{"compound": "the gas-phase reaction SnCl2(PMe3) → SnCl2 + PMe3", "method": "a collision-limit estimate on ωB97M(2)//PBE0-D3(BJ)", "remark": "not checked against measurements", "common logarithm of an upper bound on the high-pressure-limit rate constant in s⁻¹ at 200 °C": 6.5, "common logarithm of an upper bound on the high-pressure-limit rate constant in s⁻¹ at 300 °C": 8.6, "common logarithm of an upper bound on the high-pressure-limit rate constant in s⁻¹ at 400 °C": 10.0}
{"compound": "gas-phase reaction TaCl → Ta + Cl", "method": "a collision-limit estimate on CCSD(T)//PBE0-D3(BJ)", "remark": "not checked against measurements; spin-orbit coupling is treated only roughly; a ground state's spin is unsure; a large T1 diagnostic; the program warned about an electronic state", "common logarithm of an upper bound on the high-pressure-limit rate constant in s⁻¹ at 200 °C": -27.2, "common logarithm of an upper bound on the high-pressure-limit rate constant in s⁻¹ at 300 °C": -19.9, "common logarithm of an upper bound on the high-pressure-limit rate constant in s⁻¹ at 400 °C": -14.8}
{"compound": "the gas-phase reaction TeH(OH) → TeH + OH", "method": "a collision-limit estimate on PBE0-D3(BJ)", "remark": "not checked against measurements; spin-orbit coupling is treated only roughly", "common logarithm of an upper bound on the high-pressure-limit rate constant in s⁻¹ at 200 °C": -10.3, "common logarithm of an upper bound on the high-pressure-limit rate constant in s⁻¹ at 300 °C": -5.6, "common logarithm of an upper bound on the high-pressure-limit rate constant in s⁻¹ at 400 °C": -2.4}
{"compound": "gas-phase reaction SnH2(CO) → SnH2 + CO", "method": "a collision-limit estimate on ωB97M(2)//PBE0-D3(BJ)", "remark": "not checked against measurements", "common logarithm of an upper bound on the high-pressure-limit rate constant in s⁻¹ at 200 °C": 11.6, "common logarithm of an upper bound on the high-pressure-limit rate constant in s⁻¹ at 300 °C": 12.3, "common logarithm of an upper bound on the high-pressure-limit rate constant in s⁻¹ at 400 °C": 12.8}
{"compound": "gas-phase reaction [GaCl2(OH)]2 → 2 GaCl2(OH)", "method": "a collision-limit estimate on r2SCAN-D4//PBE0-D3(BJ)", "remark": "not checked against measurements", "common logarithm of an upper bound on the high-pressure-limit rate constant in s⁻¹ at 200 °C": -1.9, "common logarithm of an upper bound on the high-pressure-limit rate constant in s⁻¹ at 300 °C": 2.0, "common logarithm of an upper bound on the high-pressure-limit rate constant in s⁻¹ at 400 °C": 4.7}
{"compound": "gas-phase reaction WCl5(NH2) → WCl4(NH2) + Cl", "method": "a collision-limit estimate on ωB97M(2)//PBE0-D3(BJ)", "remark": "not checked against measurements", "common logarithm of an upper bound on the high-pressure-limit rate constant in s⁻¹ at 200 °C": -3.7, "common logarithm of an upper bound on the high-pressure-limit rate constant in s⁻¹ at 300 °C": -0.1, "common logarithm of an upper bound on the high-pressure-limit rate constant in s⁻¹ at 400 °C": 2.5}
{"compound": "the gas-phase reaction Y(NMe2)3 → Y(NMe2)2 + NMe2", "method": "a collision-limit estimate on ωB97M(2)//PBE0-D3(BJ)", "remark": "not checked against measurements", "common logarithm of an upper bound on the high-pressure-limit rate constant in s⁻¹ at 200 °C": -17.8, "common logarithm of an upper bound on the high-pressure-limit rate constant in s⁻¹ at 300 °C": -11.3, "common logarithm of an upper bound on the high-pressure-limit rate constant in s⁻¹ at 400 °C": -6.7}
{"compound": "gas-phase reaction SnEt3 → SnEt2 + Et", "method": "a collision-limit estimate on r2SCAN-D4//PBE0-D3(BJ)", "remark": "not checked against measurements", "common logarithm of an upper bound on the high-pressure-limit rate constant in s⁻¹ at 200 °C": 3.3, "common logarithm of an upper bound on the high-pressure-limit rate constant in s⁻¹ at 300 °C": 6.2, "common logarithm of an upper bound on the high-pressure-limit rate constant in s⁻¹ at 400 °C": 8.1}